First-principles data

- CoMn2Ge (P4/mmm), neutral nitrogen interstitial, 32-atom supercell: v2-sregTM density of states within about 0.4 eV of the Fermi level 0.709 states/eV per atom, spin polarisation near the Fermi level -18.60 %, net spin moment of the cell 37.81 μB, largest spin moment on one atom 2.226 μB
- SnZrHf2Se7S (Cm): r²SCAN+rVV10 density of states within about 0.4 eV of the Fermi level 0.173 states/eV per atom, energy of mixing from Hf2ZrSnSe8 and Hf2ZrSnS8 in the C2/m structure -2.950 meV/atom
- Au2In2BiSb (P-4m2), neutral In vacancy (site 1 of 2), 24-atom cell: SCAN+rVV10 density of states within about 0.4 eV of the Fermi level 0.381 states/eV per atom
- 5H-AlCaSi: r²SCAN density of states within about 0.4 eV of the Fermi level 0.326 states/eV per atom
- NiCoY2B2N2 (P-4m2), cadmium substituting for cobalt, 1/4 substitution: OFR2 density of states within about 0.4 eV of the Fermi level 0.365 states/eV per atom
- Co2HfB2 (I4/mmm), fluorine substituting for boron, 1/10 substitution: HSE06 density of states within about 0.4 eV of the Fermi level 0.281 states/eV per atom
- MoTa2N3 (P-6m2), carbon substituting for nitrogen (next to 6 Ta), 1/12 substitution: GGA-PBEsol density of states within about 0.4 eV of the Fermi level 0.291 states/eV per atom
- La2GaAl7 (P-4m2), Tl substituting for Al (site 3 of 5), 7.14% Tl: GGA-PBEsol density of states within about 0.4 eV of the Fermi level 0.495 states/eV per atom
- ordered TaW4.5Mo0.5 (I4/mmm): GGA-PBEsol density of states within about 0.4 eV of the Fermi level 0.416 states/eV per atom
- VW3S7Te (P3m1), gallium substituting for tungsten (site 1 of 3), 1/12 substitution: rVV10 density of states within about 0.4 eV of the Fermi level 0.300 states/eV per atom, spin polarisation near the Fermi level -12.49 %, net spin moment of the cell 3.294 μB, largest spin moment on one atom 0.684 μB
- AlRuMnTi (F-43m), cobalt substituting for manganese, 1/8 substitution: r²SCAN+rVV10 (remark: doubtful) density of states within about 0.4 eV of the Fermi level 0.676 states/eV per atom, spin polarisation near the Fermi level -44.53 %, net spin moment of the cell 16.41 μB, largest spin moment on one atom 3.332 μB
- Sn2TiZrSe8 (P2): LDA density of states within about 0.4 eV of the Fermi level 0.268 states/eV per atom
- Ni3TiSi4 (Pm): mBEEF density of states within about 0.4 eV of the Fermi level 0.491 states/eV per atom
- V2W2CN3 (Fmm2), O substituting for N (next to 4 V and 2 W), 1 in 9: HSEsol density of states within about 0.4 eV of the Fermi level 0.289 states/eV per atom
- Ti7C2N5 (R-3m), phosphorus substituting for nitrogen (site 3 of 3), 20% P doping: GGA-PBEsol density of states within about 0.4 eV of the Fermi level 0.413 states/eV per atom
- Cu4ScLa (P6/mmm), neutral hydrogen interstitial, 24-atom supercell: HSEsol density of states within about 0.4 eV of the Fermi level 0.559 states/eV per atom
- NiPt3La4 (Pmm2), neutral nickel interstitial, 32-atom supercell: HSE06 density of states within about 0.4 eV of the Fermi level 0.612 states/eV per atom
- A15 AlV3, indium substituting for aluminum, 25% In doping: HSE06 density of states within about 0.4 eV of the Fermi level 0.901 states/eV per atom
- Pd4Ca2Ge3Si (C222): HISS density of states within about 0.4 eV of the Fermi level 0.336 states/eV per atom
- TaMoSe4, neutral Ta-on-Mo antisite in a sheet, 36-atom cell: GGA-PBEsol density of states within about 0.4 eV of the Fermi level 0.524 states/eV per atom
- MnPt7Ge2Bi2 (I4/mmm), neutral manganese on the germanium site, 24-atom supercell: GGA-PBEsol density of states within about 0.4 eV of the Fermi level 0.603 states/eV per atom, spin polarisation near the Fermi level 20.70 %, net spin moment of the cell 11.23 μB, largest spin moment on one atom 3.820 μB
- Mo5V3N8 (P-3m1), neutral vanadium on the molybdenum site (site 2 of 3), 32-atom supercell: HSE06 density of states within about 0.4 eV of the Fermi level 0.386 states/eV per atom
- SnGaMg14 (P-6m2): GGA-PBEsol density of states within about 0.4 eV of the Fermi level 0.418 states/eV per atom
- Mo8VTiHf2 (P-4m2): LDA density of states within about 0.4 eV of the Fermi level 0.773 states/eV per atom
- Ag2AuS2 (I4/mmm), selenium substituting for sulfur, 1/10 substitution: HISS density of states within about 0.4 eV of the Fermi level 0.184 states/eV per atom
- IrYSi (Pnma): HSE06 density of states within about 0.4 eV of the Fermi level 0.221 states/eV per atom
- Re2Hf13Te10 (I4), distant dopant pair: TM density of states within about 0.4 eV of the Fermi level 0.444 states/eV per atom
- Zn6Pt5 (Immm): optB88-vdW density of states within about 0.4 eV of the Fermi level 0.240 states/eV per atom
- Sn7GaSi6Ge10 (P1), short dopant–dopant distance: r²SCAN (remark: doubtful) density of states within about 0.4 eV of the Fermi level 0.114 states/eV per atom, interaction energy of the pair (negative for attraction) 0.262 eV
- Sn2HgS3 (I4/mmm), neutral Hg vacancy, 30-atom cell: r²SCAN density of states within about 0.4 eV of the Fermi level 0.231 states/eV per atom
- Pd3Cu5Co (Imm2): r²SCAN density of states within about 0.4 eV of the Fermi level 0.447 states/eV per atom, spin polarisation near the Fermi level -33.66 %, largest spin moment on one atom 2.172 μB
- WTa (P-1): r²SCAN+SOC density of states within about 0.4 eV of the Fermi level 0.703 states/eV per atom